compound & symmetry & system & theory & remark & result \\
\hline
InAl$_2$N$_2$As & Cm & nitrogen-site phosphorus (P$_{N}$) (site 1 of 4), 1 in 12 & vdW-DF2 & doubtful: it includes the strain energy of another functional's geometry & substitution energy E$_{sub}$ 0.36 eV \\
GaAl$_2$N$_3$ & C2/m & neutral gallium on the aluminum site (Ga$_{Al}$) (site 1 of 2), 48-atom cell, from the pure elements & r²SCAN & doubtful: the cell isn't fully relaxed & energy of formation 2.66 eV \\
RuCo$_4$Al$_5$ (101) surface & P4/mmm & 11.2 Å film & r²SCAN & doubtful & near-Fermi-level density of states (DOS, window half-width ≈ 0.2 eV) 0.342 states/eV per atom; spin polarisation of the electronic states near the Fermi level 12.85 %; largest on-site spin moment 1.901 μB \\
La6Ag2Zn & P-3m1 & - & r²SCAN+rVV10 & - & formation energy per atom -0.13 eV atom⁻¹ \\
orthorhombic silver indium disulfide (100) surface & - & 14.0 Å film & vdW-DF2 & - & electron affinity χ 5.30 eV \\
Hf5ZrC3N3 & Amm2 & neutral C vacancy (next to 6 Hf), 24-atom cell, from the pure elements & r²SCAN+SOC & doubtful: it includes the strain energy of another functional's geometry & energy of formation 2.15 eV \\
VWS3Se & #44 & Cl substitutional on S (site 2 of 3), 1 out of 12 & PBEsol+DMFT & - & largest local d moment surviving at long times in the paramagnet 0.547 μB; max. instantaneous d moment 1.875 μB \\
HfTiAu$_{10}$Zn$_8$ & I4/mmm & - & r²SCAN & - & mass per unit volume 13.98 g/cm^3; avg. NN distance r$_{NN}$ 2.745 Å; average bond length from Hf to its 14 closest atoms 3.030 Å; average bond length from Ti to its 14 closest atoms 3.028 Å \\
MgAlGaS$_2$Se$_2$ & P1 & - & HSE & - & unit-cell parameter a 5.649 Å; unit-cell edge length b 5.682 Å; unit-cell edge length c 6.530 Å; mass per unit volume 3.390 g/cm^3; avg. NN distance r$_{NN}$ 2.332 Å; average bond length from Ga to its 4 closest atoms 2.357 Å \\
GaAl$_2$As$_3$ (100) surface & Cmc2$_1$ & 12.0 Å film & GGA-PBEsol & - & theoretical band gap 1.26 eV \\
Ba2LaRuO6 & R-3 & neutral Co interstitial, 30-atom cell & r²SCAN & not the ground state & total spin magnetic moment of the cell 8 μB; largest on-site spin moment 1.554 μB \\
Pd4Sc2LaMg & #166 & Hf substitutional on Sc, 1 out of 8 & r²SCAN+SOC & - & near-Fermi-level density of states (DOS, window half-width ≈ 0.4 eV) 0.615 states/eV per atom \\
Cs$_2$Li$_2$ThSe$_4$ & C2/m & neutral missing lithium atom (v$_{Li}$), 27-atom cell & HSE & - & theoretical max. energy gap near E$_F$ 2.440 eV; theoretical gap between the highest occupied and lowest unoccupied levels 0.059 eV; total spin magnetic moment of the cell 1 μB; largest on-site spin moment 0.227 μB \\
KAuS$_3$ (001) surface & C2/c & 3.4 Å film & AM05 & doubtful: it includes the strain energy of another functional's geometry & specific surface energy 0.10 J m⁻² \\
Bi$_4$Sb$_2$SeTe$_8$ & P3m1 & neutral missing tellurium atom (v$_{Te}$) (site 2 of 8), 45-atom cell & r²SCAN+D3(BJ) & - & avg. 1NN radial relaxation around the defect (+ outward, − inward) -0.137 Å; maximum change in position of a host atom 0.452 Å \\
BeCd$_2$SeTe$_2$ & I$\bar{4}$m2 & beryllium-site aluminum (Al$_{Be}$), 1 in 5 & HSE & - & theoretical max. energy gap near E$_F$ 1.616 eV; theoretical gap between the highest occupied and lowest unoccupied levels 0.000 eV \\